Computed values

compound & case & method & ²⁵Mg quadrupolar coupling constant CQ [MHz] & site spin magnetisation (Voronoi-cell integration) [electrons] \\
\hline
MgO & nearest-neighbor Ti_Mg–V_Mg pair, charge -1, spin 1/2, about Cs symmetry, nucleus: Mg with 6 O at 2.09 to 2.12 Å, 3.04 Å from the atom with the most spin, mean of 2 alike & r2SCAN on HSE06 geometries & -0.97 & 0.002 \\